Calculated properties

r²SCAN gives Au6Al2Ge in C2/m a reflectance at a wavelength of 450 nm of 66 %, a reflectance at a wavelength of 550 nm of 71 %, a reflectance at a wavelength of 633 nm of 74 % and a reflectance at a wavelength of 650 nm of 74 %.
r²SCAN predicts that ZnScSi in Pnma, orthorhombic has an absorption cross section per unit volume of a small sphere in water from 400 to 700 nm of 13 μm²/μm³ and an absorption cross section per unit volume of a small sphere in water from 700 to 1350 nm of 5.3 μm²/μm³.
r²SCAN predicts that RuAlBa2O6 in R-3m, rhombohedral has a mean Bader atomic volume of barium of 21.3 Å³, a mean Bader atomic volume of aluminum of 3.2 Å³, a mean Bader atomic volume of ruthenium of 9.7 Å³ and a mean Bader atomic volume of oxygen of 12.5 Å³.
r²SCAN gives Al2Gd6GeS14 in P3, trigonal a magnetization M of 0.00 μB per atom.
r²SCAN predicts that Al3Rh2Ru in P4/mmm, tetragonal has a shear modulus of elasticity of 126 GPa, a Young's modulus of 316 GPa, a ν of 0.26, a mass per unit volume of 8.13 g cm⁻³, a modulus of hydrostatic compression of 217 GPa and a universal anisotropy index (5G_V/GR + KV/KR − 6) of 0.00.
r2SCAN+rVV10 predicts that Bi2Se2S in Pnma, orthorhombic has a Pugh's ductility index (B/G) of 2.32, a P-wave velocity VP of 2.75 km/s, a transverse sound velocity of 1.44 km/s, a mean sound velocity vm of 1.61 km/s, a Debye temperature of 159 K and a minimum lattice thermal conductivity κ_min of 0.35 W/mK.
r²SCAN predicts that Au5PdCa6 in Cmmm, orthorhombic has a PDOS(EF) of calcium 3d orbitals per eV per atom of Ca of 0.65, a PDOS(EF) of palladium 4d orbitals per eV per atom of Pd of 0.10 and a PDOS(EF) of gold 5d orbitals per eV per atom of Au of 0.043.
r²SCAN gives PtRhNiHf in Pmmm, orthorhombic a fractional change in magnetic moment per fractional change in volume of 1.70 and a modulus of hydrostatic compression of 226 GPa.